Q: What does r2SCAN+rVV10 give for Fr2Rb2CuO2 (space group #12)?
A: The absorption cross section per particle volume (C_abs/V) for a small sphere immersed in water, 400 to 700 nm is 6.8 μm²/μm³ and the absorption cross section per particle volume (C_abs/V) for a small sphere immersed in water, 700 to 1350 nm is 11 μm²/μm³.

Q: What does r2SCAN meta-GGA give for Zr2GeSi (space group Amm2)?
A: The calculated electronic band gap is 0.00 eV.

Task: estimate the HSE06 hybrid DFT result for Cs2GaTiCl6 (space group Immm).
Answer: size of the largest magnetic moment inside any titanium atomic sphere 0.83 μ_B

Q: What does r2SCAN meta-GGA give for Fe13Ge3 (space group Pm-3m)?
A: The average QTAIM atomic volume of Fe is 11.4 Å³ and the average QTAIM atomic volume of Ge is 14.8 Å³.

Q: What does r2SCAN+U give for Cr4OF11 (space group #3)?
A: The V_zz at the O nucleus is -11.4 ×10²¹ V/m², the O quadrupolar asymmetry parameter η_Q is 0.95, the O quadrupolar coupling constant C_Q (absolute value) is 7.03 MHz and the frequency of the uppermost O NQR line is 1.88 MHz.

Task: estimate the HSE06 hybrid DFT result for In2TiO3 (space group Pnma).
Answer: calculated min. direct gap 1.68 eV and calculated band gap with SOC 1.60 eV

Q: What does r2SCAN+rVV10 give for Pb3HgO3 (space group #148)?
A: The atomic volume is 23.6 Å3/atom.

Q: What does r2SCAN meta-GGA give for ScPd2In3 (space group #26)?
A: The maximum ρλ over the transport axes is 51.7 ×10⁻¹⁶ Ω m².

Task: estimate the r2SCAN meta-GGA result for FeCoIrZn (space group #216).
Answer: Fe magnetic moment 3.10 μ_B, Co magnetic moment 1.74 μ_B, Ir magnetic moment 0.41 μ_B and Zn magnetic moment -0.04 μ_B

Q: What does r2SCAN meta-GGA give for cubic dititanium carbide?
A: The B_0 is 148 GPa.

Task: estimate the r2SCAN+rVV10 result for CsAcSnS4 (space group P21/m).
Answer: conduction-band density-of-states effective mass 1.1 m0, effective density of states in the conduction band at 300 K 2.7e+19 per cm³, E_CB2 − E_CB1 0.09 eV, hole effective mass 0.79 m0, density-of-states mass m_d* for holes 2.1 m0 and valence-band effective DOS at 300 K 7.8e+19 per cm³

Task: estimate the r2SCAN meta-GGA result for Sr3Mg2Au4 (space group #12).
Answer: maximum ρλ over the transport axes 24.6 ×10⁻¹⁶ Ω m²

Task: estimate the r2SCAN+rVV10 result for KScGeTe3 (space group P21/m).
Answer: occupation n_3p per K atom 6.0, centre of gravity of the occupied K 3p states with respect to the top of the valence band -14.39 eV, occupation n_3d per Sc atom 1.7, centre of gravity of the occupied Sc 3d states with respect to the top of the valence band -2.19 eV, occupation n_4s per Ge atom 1.7 and centre of gravity of the occupied Ge 4s states with respect to the top of the valence band -7.77 eV

Task: estimate the r2SCAN+rVV10 shifted to the HSE06 gap result for K2PtSeS (space group Imm2).
Answer: calculated optical absorption onset relative to E_g 0.81 eV, optical absorption edge at 10 μm⁻¹ (direct transitions only) 3.28 eV, linear absorption coefficient (direct transitions, 589 nm) 0.00 per μm and ideal solar conversion efficiency of a 0.5 micron thick PV cell without phonon-assisted absorption 3.8 %

Q: What does r2SCAN meta-GGA give for ZrS (space group I41md)?
A: The electron effective mass m* is 0.38 m0.

Task: estimate the r2SCAN meta-GGA result for CrRhAs2 (space group #31).
Answer: magnetization 0.48 T and spin polarization ratio at the Fermi level 15 %